| Formula | Symmetry | System | Method | Remark | Result |
|---|---|---|---|---|---|
| AgC2N3 | Pnma, No. 62 | +3% biaxial strain in the (001) plane, other dimensions held | DFT (r2SCAN) | - | mean distance to the closest neighbouring atom 1.340 Å; distance from silver to the closest atom in its first coordination shell 2.069 Å; longest Ag–neighbour distance in the first coordination sphere 2.070 Å |
| Hf3ZrSi3Ge | Pm, No. 6 | on the lattice of ZrTi3Si3Ge | DFT (r2SCAN) | - | mean distance to the closest neighbouring atom 2.505 Å; Hf-site bond length averaged over the 7 nearest neighbours 2.690 Å |
| NbS2 | - | 2D form, +2% uniaxial strain in its plane, at right angles to a shortest lattice vector | DFT (r2SCAN) | - | mean distance to the closest neighbouring atom 2.480 Å; thickness d from the bottommost to the topmost atom 3.015 Å; distance from sulfur to the closest atom in its first coordination shell 2.480 Å; longest S–neighbour distance in the first coordination sphere 2.490 Å; in-plane transverse strain -0.531 % |
| Au2YbLiP2 | P-3m1, No. 164 | on the lattice of LiYbCu2P2 | DFT (r2SCAN) | - | mean distance to the closest neighbouring atom 2.453 Å; Au-site bond length averaged over the 7 nearest neighbours 2.522 Å |
| Sn3SeTe2 | Immm, No. 71 | on the lattice of Ge3SeTe2 | DFT (r2SCAN) | - | mean distance to the closest neighbouring atom 2.884 Å; Sn-site bond length averaged over the 6 nearest neighbours 2.931 Å |
| AgNi2Sc3 | P4/mmm, No. 123 | +2.4% biaxial strain in the (100) plane, other dimensions held | DFT (r2SCAN) | - | mean distance to the closest neighbouring atom 2.809 Å; distance from silver to the closest atom in its first coordination shell 3.037 Å; longest Ag–neighbour distance in the first coordination sphere 3.536 Å |
| Sc2Ca3O6 | I4/mmm, No. 139 | on the lattice of Ca3Al2O6 | hybrid DFT (HSE06) | - | mean distance to the closest neighbouring atom 1.983 Å; Sc-site bond length averaged over the 5 nearest neighbours 1.903 Å |
| RuGd3O7 | Cmcm, No. 63 | -2.25% biaxial strain in the (010) plane, other dimensions held | DFT (PBEsol) | - | mean distance to the closest neighbouring atom 2.058 Å; distance from oxygen to the closest atom in its first coordination shell 1.924 Å; longest O–neighbour distance in the first coordination sphere 2.273 Å |
| Hf5C4O | R-3m, No. 166 | on the lattice of Ti5C4O | DFT (r2SCAN) | - | mean distance to the closest neighbouring atom 2.139 Å; Hf-site bond length averaged over the 6 nearest neighbours 2.163 Å |
| W2VS3Se3 | Cm | +3% biaxial strain in the (100) plane, other dimensions held | r2SCAN+D3(BJ) | - | mean distance to the closest neighbouring atom 2.432 Å; distance from tungsten to the closest atom in its first coordination shell 2.378 Å; longest W–neighbour distance in the first coordination sphere 2.543 Å |
| Al8Au2PdZnY4 | Cm, No. 8 | +3% uniaxial strain along [001], other dimensions held | DFT (r2SCAN) | - | mean distance to the closest neighbouring atom 2.732 Å; distance from zinc to the closest atom in its first coordination shell 2.725 Å; longest Zn–neighbour distance in the first coordination sphere 3.142 Å |
| VTiBaSrO6 | F-43m, No. 216 | on the lattice of SrBaZrVO6 | DFT (r2SCAN) | - | mean distance to the closest neighbouring atom 2.171 Å; Ti-site bond length averaged over the 6 nearest neighbours 2.036 Å |
| InB3N2Sb2 | Pmm2, No. 25 | on the lattice of InB3N2As2 | r2SCAN+rVV10 | - | mean distance to the closest neighbouring atom 1.763 Å; Sb-site bond length averaged over the 3 nearest neighbours 1.862 Å |
| MgAu2Ga | Fm-3m | +2.4% biaxial strain in the (001) plane, other dimensions held | DFT (r2SCAN) | - | mean distance to the closest neighbouring atom 2.848 Å; distance from magnesium to the closest atom in its first coordination shell 2.848 Å; longest Mg–neighbour distance in the first coordination sphere 2.848 Å |
| SnTe | I4/mmm | on the lattice of PbTe | r2SCAN+rVV10 | - | mean distance to the closest neighbouring atom 2.891 Å; Sn-site bond length averaged over the 6 nearest neighbours 3.314 Å |
| Ru4AgPt3 | P2/m, No. 10 | on the lattice of Pt3AgCu4 | DFT (PBEsol) | - | mean distance to the closest neighbouring atom 2.615 Å; Ru-site bond length averaged over the 12 nearest neighbours 2.660 Å |
| TiCo3 | R-3m | on the lattice of WCo3 | DFT (r2SCAN) | doubtful | mean distance to the closest neighbouring atom 2.466 Å; Ti-site bond length averaged over the 12 nearest neighbours 2.535 Å |
| InCsI3 | R-3c, No. 167 | on the lattice of CsInBr3 | DFT (PBEsol) | - | mean distance to the closest neighbouring atom 3.025 Å; I-site bond length averaged over the 2 nearest neighbours 2.864 Å |
| Sn2Cu2AuNi3 | Amm2, No. 38 | +3% uniaxial strain along [001], other dimensions held | DFT (r2SCAN) | - | mean distance to the closest neighbouring atom 2.602 Å; distance from copper to the closest atom in its first coordination shell 2.502 Å; longest Cu–neighbour distance in the first coordination sphere 3.128 Å |
| Al3NiFe2 | P4/mmm, No. 123 | on the lattice of Fe2IrAl3 | DFT (r2SCAN) | - | mean distance to the closest neighbouring atom 2.500 Å; Ni-site bond length averaged over the 14 nearest neighbours 2.681 Å |
| Zr3Sc6SO2 | C2/m, No. 12 | +2.25% shear strain between [001] and [010] | DFT (r2SCAN) | - | mean distance to the closest neighbouring atom 2.267 Å; distance from oxygen to the closest atom in its first coordination shell 2.172 Å; longest O–neighbour distance in the first coordination sphere 2.485 Å |
| Pt3Fe2Mo | P4/mmm, No. 123 | -2.4% biaxial strain in the (001) plane, other dimensions held | DFT (PBEsol) | - | mean distance to the closest neighbouring atom 2.627 Å; distance from iron to the closest atom in its first coordination shell 2.617 Å; longest Fe–neighbour distance in the first coordination sphere 2.645 Å |
| Sn3Zn4SiAs8 | C2, No. 5 | on the lattice of Zn4SiGe3As8 | DFT (r2SCAN) | - | mean distance to the closest neighbouring atom 2.378 Å; Sn-site bond length averaged over the 4 nearest neighbours 2.578 Å |
| ScRuC2 | P4/nmm | on the lattice of ScFeC2 | DFT (PBEsol) | - | mean distance to the closest neighbouring atom 1.727 Å |
| orthorhombic SnSrO3 | Pnma, No. 62 | +5.4% shear strain between [001] and [010] | hybrid DFT (HSE06) | - | mean distance to the closest neighbouring atom 2.142 Å; distance from tin to the closest atom in its first coordination shell 2.047 Å; longest Sn–neighbour distance in the first coordination sphere 2.071 Å |
| Zn8S5Se2Te | P3m1, No. 156 | +1.5% biaxial strain in the (0001) plane, other dimensions held | DFT (r2SCAN) | - | mean distance to the closest neighbouring atom 2.386 Å; distance from sulfur to the closest atom in its first coordination shell 2.342 Å; longest S–neighbour distance in the first coordination sphere 2.407 Å |
| ScICl | P1, No. 1 | +1.5% biaxial strain in the (001) plane, other dimensions held | r2SCAN+D3(BJ) | - | mean distance to the closest neighbouring atom 2.693 Å; distance from chlorine to the closest atom in its first coordination shell 2.550 Å; longest Cl–neighbour distance in the first coordination sphere 2.854 Å |
| Sn3Cd4S2Te5 | Cm, No. 8 | on the lattice of Pb4Sn3S2Te5 | DFT (PBEsol) | - | mean distance to the closest neighbouring atom 2.769 Å; Cd-site bond length averaged over the 6 nearest neighbours 3.106 Å |
| PdIrLaSb2 | P4/nmm, No. 129 | -4.5% uniaxial strain along [001], other dimensions held | DFT (r2SCAN) | - | mean distance to the closest neighbouring atom 2.743 Å; distance from iridium to the closest atom in its first coordination shell 2.539 Å; longest Ir–neighbour distance in the first coordination sphere 2.586 Å |
| Fe3C | R-3c | spins 120° order | DFT (PBEsol) | - | mean distance to the closest neighbouring atom 1.884 Å |
| alpha-Bi2SeO5 | Aem2, No. 39 | +5.4% shear strain between [001] and [100] | r2SCAN+D3(BJ) | - | mean distance to the closest neighbouring atom 1.928 Å; distance from oxygen to the closest atom in its first coordination shell 1.695 Å; longest O–neighbour distance in the first coordination sphere 2.455 Å |
| Be2AsN3 | Cmc21 | on the lattice of Be2PN3 | hybrid DFT (HSE06) | - | mean distance to the closest neighbouring atom 1.689 Å; As-site bond length averaged over the 4 nearest neighbours 1.761 Å |